Calculated properties

- bare β-Ga2O3 (010) surface, Ge atom (in GeH3; bonded to 3 H, and to O of the surface) of reacted GeH4 (split into GeH3 (on O) and H (on Ga)), surface coverage 0.73 nm⁻²: HSE06 ΔSCF on r2SCAN+rVV10 geometries (remark: not checked against measurements; the surface is metastable, as it has a lower form; a 3p hole stands in for the 3d one; other products may be lower) ΔBE(Ge 3d5/2) vs. gas-phase GeH4 (reference Ge bonded to 4 H) 0.20 eV